Computed values

We ran LDA on Ni₃Sc₂S₂ (R3̄m, no. 166) and found that its formation energy from the elements is -1.0 eV per atom.

We ran PET-OMAD-S (machine-learned potential) on Ba₃SrN₂Br₂ (Pm, no. 6) and found that its formation energy from the elements is -1.3 eV per atom.

When RuMo₃N₄ (P6̄m2, no. 187) is calculated with MACE-MPA-0 (machine-learned potential), the formation energy from the elements is -0.2 eV per atom.

When PbZnS₂ (P4̄m2, no. 115) is calculated with PET-OMat-S (machine-learned potential), the formation energy from the elements is -0.5 eV per atom.

When niobium phosphide (NbP) (Cmcm, no. 63) is calculated with PBEsol, the formation energy from the elements is -0.9 eV per atom.

When NbRuNiAl (P4mm, no. 99) is calculated with MACE-MPA-0 (machine-learned potential), the formation energy from the elements is -0.4 eV per atom.

We ran TPSS on PtSnO₂ (R3̄m, no. 166) (remark: doubtful: it includes the strain energy of another functional's geometry) and found that its formation energy from the elements is -0.7 eV per atom.

When delafossite copper indium oxide (R3̄m, no. 166) is calculated with PBEsol, the formation energy from the elements is -1.2 eV per atom.

When TaMo₃ (Cmmm, no. 65) is calculated with r²SCAN, the formation energy from the elements is -0.1 eV per atom.

We ran PBE on HfZrCSi (P4/mmm, no. 123) (remark: doubtful: it includes the strain energy of another functional's geometry) and found that its formation energy from the elements is -0.4 eV per atom.

We ran PET-OMAD-S (machine-learned potential) on Pt₂TeS (Fmmm, no. 69) and found that its formation energy from the elements is -0.2 eV per atom.

When rock-salt zirconium nitride (Fm3̄m, no. 225) is calculated with PET-OMat-S (machine-learned potential), the formation energy from the elements is -1.8 eV per atom. Experimentally, it has a formation enthalpy of -88 kcal/mol (rock-salt, 298 K).

We ran PET-OMAD-S (machine-learned potential) on CdAlInSe4 (I-4) and found that its formation energy from the elements is -0.7 eV per atom.

When Mg₂Zn (Fm3̄m, no. 225) is calculated with r²SCAN, the formation energy from the elements is 0.1 eV per atom.

We ran PBEsol on Cs₃RbH₄ (Pm3̄m, no. 221) and found that its formation energy from the elements is -0.2 eV per atom.

We ran LAK on YAgSb₂ (P4/nmm, no. 129) (remark: doubtful: it includes the strain energy of another functional's geometry) and found that its formation energy from the elements is -0.5 eV per atom.

We ran r²SCAN on half-Heusler titanium cobalt antimonide and found that its formation energy from the elements is -0.7 eV per atom.

We ran PET-OMat-S (machine-learned potential) on GaScIn₂N₄ (I4̄m2, no. 119) and found that its formation energy from the elements is -0.3 eV per atom.

We ran PBE+D3(BJ) on rock-salt barium telluride and found that its formation energy from the elements is -1.8 eV per atom. As measured, it has a formation enthalpy of -266 kJ/mol (NaCl type (B1), 298 K).

We ran PET-MAD-S 1.6 (machine-learned potential) on CaGeN₂ (R3̄m, no. 166) and found that its formation energy from the elements is -0.3 eV per atom.

We ran PBEsol on magnesium germanium phosphide (MgGeP₂) (P3m1, no. 156) and found that its formation energy from the elements is -0.1 eV per atom.

When MgLi₂ (Fd3̄m, no. 227) is calculated with PW91, the formation energy from the elements is 0.0 eV per atom.

We ran PBE on GaAl₂PN₂ (Cm, no. 8) and found that its formation energy from the elements is -0.7 eV per atom.

When HfMoC (P3m1, no. 156) is calculated with PBEsol, the formation energy from the elements is -0.5 eV per atom.